Pt5AgP (P4/mmm, no. 123) was studied in DFT-r2SCAN, where its magnetic moment per atom equals 0.00 Bohr magnetons per atom.

Within DFT-PBE, W3B (Pnma, no. 62) is found to have a density ρ of 17.30 g/cm^3, an E_hull (compound itself excluded from the hull) of 80 meV atom⁻¹, a cohesive energy E_c of 7.98 eV/atom and an electronic DOS g(E_F) of 0.51 per eV per atom.